Calculated properties

compound & symmetry & case & functional & cell volume per atom [Å³/atom] \\
\hline
ordered In$_{0.5}$Ga$_{1.5}$O$_3$ & Cm & at 4.5 GPa & DFT (LDA) & 10.5 \\
ordered InP$_{0.5}$Sb$_{0.5}$ & P$\bar{4}$m2 & - & vdW-DF-cx & 30.7 \\